First-principles data

| Formula | Case | Functional | Remark | Result |
|---|---|---|---|---|
| gas-phase reaction AlMe3(PH3) → AlMe3 + PH3 | - | a collision-limit estimate on ωB97M(2)//PBE0-D3(BJ) | not checked against measurements; at the collision or kT/h limit | log10 of an upper bound on the high-pressure rate constant in s⁻¹ at 200 °C 13.0; log10 of an upper bound on the high-pressure rate constant in s⁻¹ at 300 °C 13.1 |
| gas-phase reaction TeH(NEt2) → TeH + NEt2 | - | a collision-limit estimate on ωB97M-V//PBE0-D3(BJ) | not checked against measurements; spin-orbit coupling is treated only roughly | log10 of an upper bound on the high-pressure rate constant in s⁻¹ at 200 °C 0.6; log10 of an upper bound on the high-pressure rate constant in s⁻¹ at 300 °C 3.6; log10 of an upper bound on the high-pressure rate constant in s⁻¹ at 400 °C 5.6 |
| gas-phase reaction WO2Cl2 → WO2Cl + Cl | - | a collision-limit estimate on ωB97M(2)//PBE0-D3(BJ) | not checked against measurements | log10 of an upper bound on the high-pressure rate constant in s⁻¹ at 200 °C -31.8; log10 of an upper bound on the high-pressure rate constant in s⁻¹ at 300 °C -23.2; log10 of an upper bound on the high-pressure rate constant in s⁻¹ at 400 °C -17.2 |
| the gas-phase reaction SbMeCl2 → SbCl2 + Me | - | a collision-limit estimate on PBE0-D3(BJ) | not checked against measurements | log10 of an upper bound on the high-pressure rate constant in s⁻¹ at 200 °C -8.9; log10 of an upper bound on the high-pressure rate constant in s⁻¹ at 300 °C -4.2; log10 of an upper bound on the high-pressure rate constant in s⁻¹ at 400 °C -0.9 |
| the gas-phase reaction HfCl(NH2)3 → HfCl(NH2)2 + NH2 | - | a collision-limit estimate on ωB97M-V//PBE0-D3(BJ) | not checked against measurements | log10 of an upper bound on the high-pressure rate constant in s⁻¹ at 200 °C -30.8; log10 of an upper bound on the high-pressure rate constant in s⁻¹ at 300 °C -22.3; log10 of an upper bound on the high-pressure rate constant in s⁻¹ at 400 °C -16.3 |
| the gas-phase reaction SnMe3(CF3) → SnMe2(CF3) + Me | - | a collision-limit estimate on PBE0-D3(BJ) | not checked against measurements | log10 of an upper bound on the high-pressure rate constant in s⁻¹ at 200 °C -12.8; log10 of an upper bound on the high-pressure rate constant in s⁻¹ at 300 °C -7.3; log10 of an upper bound on the high-pressure rate constant in s⁻¹ at 400 °C -3.4 |
| gas-phase reaction Co(MeCp)(C2H4)2 → Co(MeCp)(C2H4) + C2H4 | - | a collision-limit estimate on PBE0-D3(BJ) | not checked against measurements; at the collision or kT/h limit | log10 of an upper bound on the high-pressure rate constant in s⁻¹ at 200 °C 13.0; log10 of an upper bound on the high-pressure rate constant in s⁻¹ at 300 °C 13.1; log10 of an upper bound on the high-pressure rate constant in s⁻¹ at 400 °C 13.1 |
| gas-phase reaction SiH2(NHMe2) → SiH2 + HNMe2 | - | a collision-limit estimate on CCSD(T)//PBE0-D3(BJ) | not checked against measurements | log10 of an upper bound on the high-pressure rate constant in s⁻¹ at 200 °C 2.7; log10 of an upper bound on the high-pressure rate constant in s⁻¹ at 300 °C 5.4; log10 of an upper bound on the high-pressure rate constant in s⁻¹ at 400 °C 7.2 |
| the gas-phase reaction TaCl4(SMe) → TaCl4 + SMe | - | a collision-limit estimate on r2SCAN-D4//PBE0-D3(BJ) | not checked against measurements | log10 of an upper bound on the high-pressure rate constant in s⁻¹ at 200 °C -10.7; log10 of an upper bound on the high-pressure rate constant in s⁻¹ at 300 °C -5.6; log10 of an upper bound on the high-pressure rate constant in s⁻¹ at 400 °C -2.0 |
| gas-phase reaction Bi(NEt2)3 → Bi(NEt2)2 + NEt2 | - | a collision-limit estimate on PBE0-D3(BJ) | not checked against measurements | log10 of an upper bound on the high-pressure rate constant in s⁻¹ at 200 °C 1.7; log10 of an upper bound on the high-pressure rate constant in s⁻¹ at 300 °C 5.0; log10 of an upper bound on the high-pressure rate constant in s⁻¹ at 400 °C 7.3 |
| gas-phase reaction ZrH(OMe)3 → Zr(OMe)3 + H | - | a collision-limit estimate on CCSD(T)//PBE0-D3(BJ) | not checked against measurements | log10 of an upper bound on the high-pressure rate constant in s⁻¹ at 200 °C -17.2; log10 of an upper bound on the high-pressure rate constant in s⁻¹ at 300 °C -11.1; log10 of an upper bound on the high-pressure rate constant in s⁻¹ at 400 °C -6.9 |
| the gas-phase reaction SbH2(tBu) → SbH2 + tBu | - | a collision-limit estimate on PBE0-D3(BJ) | not checked against measurements | log10 of an upper bound on the high-pressure rate constant in s⁻¹ at 200 °C -2.1; log10 of an upper bound on the high-pressure rate constant in s⁻¹ at 300 °C 1.5; log10 of an upper bound on the high-pressure rate constant in s⁻¹ at 400 °C 4.1 |
| gas-phase reaction Ru(EtCp)Et(CO)2 → Ru(EtCp)(CO)2 + Et | - | a collision-limit estimate on ωB97M(2)//PBE0-D3(BJ) | not checked against measurements | log10 of an upper bound on the high-pressure rate constant in s⁻¹ at 200 °C -5.4; log10 of an upper bound on the high-pressure rate constant in s⁻¹ at 300 °C -0.9; log10 of an upper bound on the high-pressure rate constant in s⁻¹ at 400 °C 2.3 |
| gas-phase reaction LaCl3(OH2) → LaCl3 + H2O | - | a collision-limit estimate on r2SCAN-D4//PBE0-D3(BJ) | not checked against measurements | log10 of an upper bound on the high-pressure rate constant in s⁻¹ at 200 °C 6.5; log10 of an upper bound on the high-pressure rate constant in s⁻¹ at 300 °C 8.3; log10 of an upper bound on the high-pressure rate constant in s⁻¹ at 400 °C 9.5 |
| gas-phase reaction TaHCl4 → TaCl4 + H | - | a collision-limit estimate on ωB97M(2)//PBE0-D3(BJ) | not checked against measurements | log10 of an upper bound on the high-pressure rate constant in s⁻¹ at 200 °C -10.5; log10 of an upper bound on the high-pressure rate constant in s⁻¹ at 300 °C -5.8; log10 of an upper bound on the high-pressure rate constant in s⁻¹ at 400 °C -2.5 |
| the gas-phase reaction SiMe3(NHEt) → SiMe3 + NHEt | - | a collision-limit estimate on r2SCAN-D4//PBE0-D3(BJ) | not checked against measurements | log10 of an upper bound on the high-pressure rate constant in s⁻¹ at 200 °C -24.0; log10 of an upper bound on the high-pressure rate constant in s⁻¹ at 300 °C -16.4; log10 of an upper bound on the high-pressure rate constant in s⁻¹ at 400 °C -11.2 |
| the gas-phase reaction [Ga(CF3)3]2 → 2 Ga(CF3)3 | - | a collision-limit estimate on PBE0-D3(BJ) | not checked against measurements; the dimer is a loose pair; at the collision or kT/h limit | log10 of an upper bound on the high-pressure rate constant in s⁻¹ at 300 °C 13.1; log10 of an upper bound on the high-pressure rate constant in s⁻¹ at 400 °C 13.1 |
| gas-phase reaction AlI3 → AlI2 + I | - | a collision-limit estimate on CCSD(T)//PBE0-D3(BJ) | not checked against measurements | log10 of an upper bound on the high-pressure rate constant in s⁻¹ at 200 °C -18.6; log10 of an upper bound on the high-pressure rate constant in s⁻¹ at 300 °C -12.4; log10 of an upper bound on the high-pressure rate constant in s⁻¹ at 400 °C -8.0 |
| gas-phase reaction Si(OH)(OMe)3 → Si(OH)(OMe)2 + OMe | - | a collision-limit estimate on ωB97M-V//PBE0-D3(BJ) | not checked against measurements | log10 of an upper bound on the high-pressure rate constant in s⁻¹ at 200 °C -37.7; log10 of an upper bound on the high-pressure rate constant in s⁻¹ at 300 °C -27.7; log10 of an upper bound on the high-pressure rate constant in s⁻¹ at 400 °C -20.7 |
| gas-phase reaction GaH3(NMe3) → GaH3 + NMe3 | - | a collision-limit estimate on r2SCAN-D4//PBE0-D3(BJ) | not checked against measurements | log10 of an upper bound on the high-pressure rate constant in s⁻¹ at 200 °C 5.5; log10 of an upper bound on the high-pressure rate constant in s⁻¹ at 300 °C 7.6; log10 of an upper bound on the high-pressure rate constant in s⁻¹ at 400 °C 9.0 |
| gas-phase reaction RhCp(vtms)(CO) → RhCp(vtms) + CO | vtms: vinyltrimethylsilane | a collision-limit estimate on CCSD(T)//PBE0-D3(BJ) | not checked against measurements | log10 of an upper bound on the high-pressure rate constant in s⁻¹ at 200 °C -0.2; log10 of an upper bound on the high-pressure rate constant in s⁻¹ at 300 °C 2.9; log10 of an upper bound on the high-pressure rate constant in s⁻¹ at 400 °C 5.1 |
| gas-phase reaction LaCl2(OiPr) → LaCl2 + OiPr | - | a collision-limit estimate on PBE0-D3(BJ) | not checked against measurements | log10 of an upper bound on the high-pressure rate constant in s⁻¹ at 200 °C -34.5; log10 of an upper bound on the high-pressure rate constant in s⁻¹ at 300 °C -25.2; log10 of an upper bound on the high-pressure rate constant in s⁻¹ at 400 °C -18.6 |
| the gas-phase reaction As(nPr)3 → As(nPr)2 + nPr | - | a collision-limit estimate on PBE0-D3(BJ) | not checked against measurements | log10 of an upper bound on the high-pressure rate constant in s⁻¹ at 200 °C -7.5; log10 of an upper bound on the high-pressure rate constant in s⁻¹ at 300 °C -2.5; log10 of an upper bound on the high-pressure rate constant in s⁻¹ at 400 °C 1.0 |
| gas-phase reaction AuMe3(C2H4) → AuMe3 + C2H4 | - | a collision-limit estimate on r2SCAN-D4//PBE0-D3(BJ) | not checked against measurements | log10 of an upper bound on the high-pressure rate constant in s⁻¹ at 200 °C 10.3; log10 of an upper bound on the high-pressure rate constant in s⁻¹ at 300 °C 11.8; log10 of an upper bound on the high-pressure rate constant in s⁻¹ at 400 °C 12.8 |